DFT results

InScO3 (R32) (+2.25% shear strain between [1-100] and [0001]) was studied in DFT-LDA (remark: doubtful), where its hole mass (harmonic mean over directions) equals 1.348 m_e. Within DFT (PBEsol), SiGe (C2/c) is found to have a hole mass (harmonic mean over directions) of 0.147 m_e. Cr3FeO6 (R3) was studied in DFT (PBE) (remark: doubtful: the gap is so narrow that the bands may be inverted), where its hole mass (harmonic mean over directions) equals 2.796 m_e. Within DFT (PBE), Ge2O6Ti (C2) (under biaxial strain of -3% in the (010) plane) (remark: doubtful) is found to have a hole mass (harmonic mean over directions) of 4.473 m_e. Li2TaNbO6 (R3) (+2.25% biaxial strain in the (10-10) plane) was studied in DFT (PBEsol) (remark: doubtful), where its hole mass (harmonic mean over directions) equals 1.769 m_e. Within DFT-LDA, LuAlO3 (R32) (remark: doubtful) is found to have a hole mass (harmonic mean over directions) of 1.609 m_e. Within r²SCAN+D3(BJ), a nanosheet of ordered GaSe0.25S0.75 (uniaxial strain of +0.8% in the sheet plane, transverse to the shortest primitive vector) (remark: doubtful) is found to have a hole mass (harmonic mean over directions) of 2.692 m_e. TiSiO4 (Cmmm) was studied in r2SCAN meta-GGA, where its hole mass (harmonic mean over directions) equals 1.760 m_e, its shear modulus (Hill average) equals 161.0 GPa, its Young's modulus (Hill average) equals 402.7 GPa, its Poisson's ratio (Hill average) equals 0.251 and its longitudinal speed of sound in a polycrystal equals 10.65 km/s. Within r2SCAN meta-GGA, ordered Ta0.75Nb0.25N (C2) is found to have a hole mass (harmonic mean over directions) of 0.185 m_e. A nanosheet of tungsten telluride (in-plane strain: -1.5%, biaxial) was studied in DFT (PBE), where its hole mass (harmonic mean over directions) equals 0.439 m_e, its energy relative to the unstrained cell equals 6.453 meV/atom and its mean in-plane stress, positive in tension equals -1.660 N/m. Within DFT (PBE), ZrTiO4 (P2/c) (remark: doubtful) is found to have a hole mass (harmonic mean over directions) of 1.744 m_e. rutile magnesium fluoride (+1.6% strain along [110], no Poisson relaxation) was studied in r2SCAN meta-GGA, where its hole mass (harmonic mean over directions) equals 3.142 m_e. Within DFT (PBEsol), W2MoO9 (Cmmm) (+1.5% uniaxial strain along [001], other dimensions held) (remark: doubtful: the gap is so narrow that the bands may be inverted) is found to have a hole mass (harmonic mean over directions) of 1.881 m_e. Within rev-vdW-DF2, tetrabromosilane (P21/c) is found to have a hole mass (harmonic mean over directions) of 2.676 m_e. When unstrained Cu2O (Pn-3m) is measured, the hole mass is 0.7 m_e. Within DFT-LDA, dicopper oxide (Pn-3m) (shear strain of +3% between the [001] and [110] directions) (remark: doubtful) is found to have a hole mass (harmonic mean over directions) of 0.438 m_e. Al3O6Y (Pm) was studied in DFT (PBE), where its hole mass (harmonic mean over directions) equals 2.768 m_e. Within PW91, AsGa3P2 (P3m1) is found to have a hole mass (harmonic mean over directions) of 0.171 m_e. Within DFT (PBEsol), GeSSe (Pc) is found to have a hole mass (harmonic mean over directions) of 0.500 m_e and an energy relative to the I212121 order of 0.653 meV/atom. Within DFT (PBEsol), TaN (I41md) (+2% biaxial strain in the (001) plane) is found to have a hole mass (harmonic mean over directions) of 0.185 m_e, an energy relative to the unstrained cell of 21.87 meV/atom and a mean in-plane stress, positive in tension of 15.95 GPa. Lu2YSc3O9 (P3m1) (-1.5% biaxial strain in the (0001) plane) was studied in r2SCAN meta-GGA, where its hole mass (harmonic mean over directions) equals 0.986 m_e, its energy relative to the unstrained cell equals 5.752 meV/atom and its mean in-plane stress, positive in tension equals -4.926 GPa. Within DFT (PBE), MgGeO3 (I4/mcm) (remark: doubtful) is found to have a hole mass (harmonic mean over directions) of 2.059 m_e. Within DFT-LDA, ordered In0.75Sc0.25N (Pc) (remark: doubtful) is found to have a hole mass (harmonic mean over directions) of 0.437 m_e. When unstrained TiO2 (anatase, I41/amd) is measured, the hole mass is 0.8 m_e. Within GFN1-xTB (tight binding), TiO2 (P3221) (+1.6% biaxial strain in the (0001) plane) (remark: doubtful) is found to have a hole mass (harmonic mean over directions) of 2.429 m_e. Ruddlesden-Popper strontium orthotitanate (P = 6 GPa) was studied in r2SCAN meta-GGA, where its hole mass (harmonic mean over directions) equals 1.466 m_e.